Computed values

Compound  Space group  Functional  Result
C14H10FNO2  No. 4  r²SCAN+rVV10  field gradient Vzz (N) -11.1 ×10²¹ V/m²; field gradient's asymmetry (N) 0.80; quadrupole coupling size (N) 5.50 MHz; highest NQR line (N) 5.22 MHz; field gradient Vzz (F) 27.2 ×10²¹ V/m²; field gradient's asymmetry (F) 0.17
Ag2Au8Al3  No. 65  r²SCAN  electrons per atom (filled shells, Ag 4d) 9.9; band centre from the Fermi level (filled shells, Ag 4d) -4.46 eV; electrons per atom (filled shells, Au 5d) 9.7; band centre from the Fermi level (filled shells, Au 5d) -5.08 eV; electrons per atom (filled shells, Al 3p) 2.4; band centre from the Fermi level (filled shells, Al 3p) -4.87 eV